## trigonal HfSi<sub>7</sub>C<sub>8</sub> [P3m1, no. 156]
SevenNet-l3i5 (machine-learned potential) results
remark: without LO-TO splitting
maximum zone-center phonon frequency (no LO-TO splitting): 885 cm-1

## hcp Mg [P63/mmc]
LAK results
remark: without LO-TO splitting
maximum zone-center phonon frequency (no LO-TO splitting): 271 cm-1
experiment: highest zone-centre phonon 7.23 THz, or 241 cm⁻¹ (hcp, 290 K, Γ3+ mode, from force-constant fit to measured phonon data)

## orthorhombic CdZn<sub>6</sub>O<sub>7</sub> [Imm2, no. 44]
MACE-MPA-0 (machine-learned potential) results
remark: without LO-TO splitting
maximum zone-center phonon frequency (no LO-TO splitting): 514 cm-1

## monoclinic In<sub>4</sub>PAs<sub>2</sub>Sb [Pm, no. 6]
MACE-MPA-0 (machine-learned potential) results
remark: without LO-TO splitting
maximum zone-center phonon frequency (no LO-TO splitting): 292 cm-1

## trigonal Nb<sub>6</sub>WC<sub>2</sub>P<sub>5</sub> [P3m1, no. 156]
PET-OMAD-S (machine-learned potential) results
remark: without LO-TO splitting
maximum zone-center phonon frequency (no LO-TO splitting): 568 cm-1

## orthorhombic Y<sub>2</sub>Fe<sub>2</sub>AlSb [Amm2, no. 38]
SevenNet-l3i5 (machine-learned potential) results
remark: without LO-TO splitting
maximum zone-center phonon frequency (no LO-TO splitting): 328 cm-1

## orthorhombic IrPtSi<sub>2</sub> [Pmn2<sub>1</sub>, no. 31]
GGA-PBE results
remark: without LO-TO splitting
maximum zone-center phonon frequency (no LO-TO splitting): 435 cm-1

## tetragonal LaLuAl<sub>2</sub>O<sub>6</sub> [I-42m, no. 121]
GGA-PBE results
remark: without LO-TO splitting
maximum zone-center phonon frequency (no LO-TO splitting): 736 cm-1

## rhombohedral WTeO<sub>6</sub> [R-3, no. 148], +3% (0001) biaxial strain
GGA-PBE results
remark: without LO-TO splitting
maximum zone-center phonon frequency (no LO-TO splitting): 928 cm-1

## monoclinic GaAlB<sub>2</sub>N<sub>4</sub> [Cm, no. 8]
GGA-PBEsol results
remark: without LO-TO splitting
maximum zone-center phonon frequency (no LO-TO splitting): 1016 cm-1

## rhombohedral K<sub>4</sub>ZnBiAs [R3m, no. 160]
PET-OMAD-S (machine-learned potential) results
remark: without LO-TO splitting
maximum zone-center phonon frequency (no LO-TO splitting): 302 cm-1

## hexagonal close-packed nickel
GGA-PBE results
remark: without LO-TO splitting
maximum zone-center phonon frequency (no LO-TO splitting): 283 cm-1

## monoclinic Ga<sub>4</sub>PAs<sub>2</sub>Sb [Cm, no. 8]
PET-MAD-S 1.6+D3(BJ) (machine-learned potential) results
remark: without LO-TO splitting
maximum zone-center phonon frequency (no LO-TO splitting): 348 cm-1

## rhombohedral ordered Ge<sub>0.7</sub>Si<sub>0.3</sub> [R3m, no. 160]
SevenNet-l3i5 (machine-learned potential) results
remark: without LO-TO splitting
maximum zone-center phonon frequency (no LO-TO splitting): 418 cm-1

## rhombohedral AlGaCO [R3m, no. 160], at 5 gigapascals
GGA-PBE results
remark: without LO-TO splitting
maximum zone-center phonon frequency (no LO-TO splitting): 717 cm-1

## PbSnSSe [P4/mmm]
GGA-PBE results
remark: without LO-TO splitting
maximum zone-center phonon frequency (no LO-TO splitting): 98 cm-1